Computed values

formula	system	method	remark	quadrupole coupling C_Q of ¹⁷O [MHz]	field-gradient asymmetry η
amorphous In-Ga-Zn oxide (In:Ga:Zn = 3:1:2)	O atom (bonded to 2 In and 1 Zn; to 2 In and 2 Zn without the defect; 3.04 Å from the defect) at interstitial H (charge -1; as H on metal; nearest metals Zn at 1.7 Å, Ga at 1.8 Å, In at 2.6 Å, Ga at 3.2 Å and Zn at 3.2 Å)	r²SCAN	such values missed their lab check; a learned potential made the glass; usually not the lowest form at this charge	3.61	0.58